At the HSE06 on r2SCAN geometries level, AlSb (F-43m) with Te on 3.12% of the Sb sites (5.4×10²⁰ cm⁻³) (periodic array of neutral dopants, at the undoped r2SCAN+rVV10 lattice, no spin-orbit coupling) (remark: this method missed its lab check; the sampled k-points may miss some valleys) shows a Fermi energy measured from the top of the valence band of 1.920 eV, an electron optical effective mass of 0.408 m₀ and a bare plasma energy of 1.34 eV.
At the PW6B95-D3(BJ)//ωB97X-D3(BJ) level, the reaction of Co(CH2CHCH2)(CO)3 with H2O2 to form Co(OOH)(CO)3 and CH3CHCH2 in the gas phase (remark: the same calculation in ωB97M-V missed its lab check on activation energies) shows a 298 K activation enthalpy for the triplet channel measured from the separated-reactant asymptote of 91.6 kJ mol⁻¹.